Simulation summary

## bare W(110), F atom (bonded to W; F-W 1.87 Å) of intact adsorbed WF6, coverage 0.88 per nm²
r²SCAN ΔSCF on r²SCAN+rVV10 geometries results
remark: not checked against measurements; at best metastable, as a reacted form is lower
initial-state part of the F 1s shift (relative to F bonded to W in gaseous WF6, after adding the adsorbate-free surface's work function): -2.07 eV

## adsorbate-free wurtzite-type ZnO(101̄0), F atom (in ClF2; bonded to Cl, and to Zn of the surface) of reacted ClF3 (split into ClF2 (on O and Zn) and F (on Zn)), surface coverage 0.75 nm⁻²
r²SCAN ΔSCF on r²SCAN+rVV10 geometries results
remark: not checked against measurements; other products may be lower
initial-state part of the F 1s shift (relative to F bonded to Cl in gaseous ClF3, a mean over 3 such atoms): -1.19 eV